crystal & space group & case & method & remark & work function [eV] \\
\hline
Ti3In & - & (001) film, about 10 Å thick ({10-10} on the underlying hexagonal axes) & MS1 & - & 4.07 \\
Sc3Pt2 & P-3m1 & (10-10) surface, 15.7 Å film & LDA & - & 3.98 \\
Pt$_2$ZnSi$_2$(110) surface & C2/m & 8.2 Å thick & PBEsol & - & 4.83 \\
Ir2Al8Ge & C2/m & (010) surface, 14.2 Å film & r2SCAN & - & 4.34 \\
MnCo2Al & Fm-3m & (110) surface, 6.0 Å film & BEEF-vdW & - & 4.85 \\
LaScAgGa(110) surface & F-43m & 10.1 Å thick & r²SCAN+SOC & - & 3.10 \\
Hf5C4N & Immm & (010) surface, 6.9 Å film & PBEsol & doubtful & 3.47 \\
MgScIrNi(110) surface & F-43m & 4.4 Å thick & vdW-DF3-opt2 & - & 3.78 \\
TiMo$_2$ & - & (110) film, slab thickness of about 11 Å & PBEsol & - & 4.59 \\
MnPSe$_4$ & C2/m & sheet, 1-layer-thick film & PBEsol & - & 5.26 \\
PdAu$_6$In$_2$(010) surface & C2/m & 4.1 Å thick & PBEsol & doubtful: the cells may differ in a second way, such as a distortion that only some of them made, so their differences needn't come from the stated change & 4.55 \\
Ta$_4$In(001) surface & I4/m & 5.2 Å thick & r2SCAN & - & 3.69 \\
hexagonal ZrO(10-10) surface & - & 12.1 Å thick & PBEsol & - & 3.60 \\
Hf6InN & R-3 & (11-20) surface, 8.4 Å film & r²SCAN+SOC & - & 3.67 \\
ZrB2 & - & (10-11) film, about 13 Å thick, with Ta for the outermost Zr & HSE06 & - & 4.51 \\
YPdAs & Pnma & (100) surface, 13.9 Å film & PBEsol & - & 2.59 \\
Ti$_2$Rh$_3$Cu & - & (10-10) film, parent-cubic {211} orientation, thickness of about 7 Å, with replacement of the outermost copper by gold & HSE06 & - & 4.22 \\
LaMn2SiN & Cmcm & (100) surface, 3.8 Å film & HSE06 & not the ground state; doubtful & 2.76 \\
MgPt$_5$Pd$_2$(100) surface & I4/mmm & 5.8 Å thick & HSE06 & - & 5.15 \\
TaWN(100) surface & P4/nmm & 6.1 Å thick & HSE06 & - & 3.69 \\
Zr3ZnN & Cmcm & (110) surface, 12.7 Å film & r²SCAN+rVV10 & - & 3.35 \\
SrPd$_2$Sb$_2$ & - & (100) film, thickness ≈ 14 Å, Pt substituted for the outermost Pd & HISS & - & 4.25 \\
La$_5$Ag$_4$Cu(101) surface & P4/mmm & 14.5 Å thick & BEEF-vdW & - & 3.36 \\
ScBN$_2$(001) surface & C2/m & 9.8 Å thick & PBEsol & - & 4.74 \\